First-principles data

crystal, symmetry, system, theory, remark, result
kieserite-type MgSeO4·H2O, -, conduction electrons, HSE06 with spin–orbit coupling, -, Seebeck coefficient at 900 K (doping 1e+18 per cm³) -554 μV/K; Seebeck coefficient at 900 K (doping 1e+19 per cm³) -357 μV/K; Seebeck coefficient at 900 K (doping 1e+20 per cm³) -172 μV/K
RbZnBe3F9 (rubidium zinc beryllium fluoride), P-6c2, -, r²SCAN, signs depend on the cell's orientation, piezoelectric stress coefficient (e22) 0.08 C/m²
rubidium hexachlorostannate(IV) (Rb2SnCl6), Fm-3m, positive charge carriers (holes), r2SCAN with spin–orbit coupling, -, Seebeck coefficient at 900 K (doping 1e+18 per cm³) 826 μV/K; Seebeck coefficient at 900 K (doping 1e+19 per cm³) 628 μV/K; Seebeck coefficient at 900 K (doping 1e+20 per cm³) 430 μV/K; Seebeck coefficient at 900 K (doping 1e+21 per cm³) 232 μV/K
Ba2Ge (barium germanide), Pnma, 600 K, r²SCAN, -, frequency below which heat is carried in 100 nm grains (50%) 29 cm-1; frequency below which heat is carried in 100 nm grains (90%) 87 cm-1